First-principles data

BaSr5 in C2/m, No. 12
functional: r2SCAN meta-GGA
Sr–Sr nearest-neighbor distance: 4.14 Å
shortest Ba–Sr distance: 4.26 Å

Y7BiSe5 in Cmcm
functional: r2SCAN+rVV10
shortest Y–Se distance: 2.79 Å
shortest Y–Bi distance: 3.09 Å

Cs6Au2Br3Cl in C2/m, No. 12
functional: r2SCAN+rVV10
shortest Cs–Cl distance: 3.50 Å
shortest Cs–Au distance: 3.57 Å
shortest Cs–Br distance: 3.58 Å

PdAgZn2 in Fm-3m, No. 225
functional: r2SCAN meta-GGA
shortest Ag–Zn distance: 2.67 Å
shortest Pd–Zn distance: 2.67 Å

ZrP2 in I4/mcm, No. 140
functional: r2SCAN meta-GGA
P–P nearest-neighbor distance: 2.17 Å
shortest Zr–P distance: 2.74 Å

LiCaAcSe3 in P2_1/m, No. 11
functional: r2SCAN+rVV10
shortest Li–Se distance: 2.49 Å
shortest Ca–Se distance: 2.93 Å
shortest Ac–Se distance: 3.11 Å

ScHf2Rh in Immm, No. 71
functional: r2SCAN meta-GGA
shortest Hf–Rh distance: 2.70 Å
shortest Sc–Rh distance: 2.94 Å

SrYZn10 in Pmmm, No. 47
functional: r2SCAN meta-GGA
Zn–Zn nearest-neighbor distance: 2.57 Å
shortest Y–Zn distance: 3.05 Å
shortest Sr–Zn distance: 3.13 Å

CeRu2Al10 in Cmcm
functional: r2SCAN meta-GGA
shortest Ru–Al distance: 2.57 Å
Al–Al nearest-neighbor distance: 2.62 Å
shortest Ce–Al distance: 3.18 Å

Cu3SbSe4 in Pmn2_1, No. 31
functional: r2SCAN meta-GGA
shortest Cu–Se distance: 2.39 Å
shortest Sb–Se distance: 2.58 Å

SnGeO3 in P21/c
functional: r2SCAN+rVV10
shortest Ge–O distance: 1.75 Å
shortest Sn–O distance: 2.15 Å

BaYCu10 in Pmmm, No. 47
functional: r2SCAN meta-GGA
Cu–Cu nearest-neighbor distance: 2.45 Å
shortest Y–Cu distance: 2.88 Å
shortest Ba–Cu distance: 3.06 Å

Ba8SrAu4 in C2/m, No. 12
functional: r2SCAN meta-GGA
shortest Ba–Au distance: 3.26 Å
shortest Ba–Sr distance: 4.72 Å

RbNp2F8 in C2/m, No. 12
functional: r2SCAN meta-GGA
shortest Np–F distance: 2.32 Å
shortest Rb–F distance: 2.89 Å

CaAg2SiTe4 in I-42m
functional: r2SCAN+rVV10
shortest Si–Te distance: 2.51 Å
shortest Ag–Te distance: 2.78 Å
shortest Ca–Te distance: 3.11 Å

Sr2CdRuO6 in C2/m, No. 12
functional: r2SCAN meta-GGA
shortest Ru–O distance: 1.91 Å
shortest Cd–O distance: 2.24 Å
shortest Sr–O distance: 2.49 Å

C8H12ClN3O3S in P2_1, No. 4
functional: r2SCAN+rVV10
shortest H–Cl distance: 2.07 Å

SrMgTiPt2 in I-4m2, No. 119
functional: r2SCAN meta-GGA
shortest Mg–Pt distance: 2.62 Å
shortest Ti–Pt distance: 2.62 Å
shortest Sr–Pt distance: 3.33 Å

SrMnPuO6 in P-31c, No. 163
functional: r2SCAN+U
shortest Mn–O distance: 1.91 Å
shortest Pu–O distance: 2.06 Å
shortest Sr–O distance: 2.53 Å

Ti3Nb2Mn3 in Immm
functional: r2SCAN meta-GGA
shortest Ti–Mn distance: 2.58 Å
Nb–Nb nearest-neighbor distance: 2.70 Å

MnPd6Sn in P4/mmm, No. 123
functional: r2SCAN meta-GGA
shortest Mn–Pd distance: 2.76 Å
Pd–Pd nearest-neighbor distance: 2.76 Å
shortest Pd–Sn distance: 2.81 Å

Hf3Co5B2 in P4/mbm, No. 127
functional: r2SCAN meta-GGA
shortest Co–B distance: 2.11 Å
shortest Hf–B distance: 2.62 Å
shortest Hf–Co distance: 2.63 Å

KNaPu2Br8 in P2/m
functional: r2SCAN+rVV10
shortest Pu–Br distance: 2.81 Å
shortest Na–Br distance: 2.90 Å
shortest K–Br distance: 3.14 Å

Cs2RbSmF6 in P2_1/c, No. 14
functional: r2SCAN meta-GGA
shortest Sm–F distance: 2.24 Å
shortest Rb–F distance: 2.74 Å
shortest Cs–F distance: 2.99 Å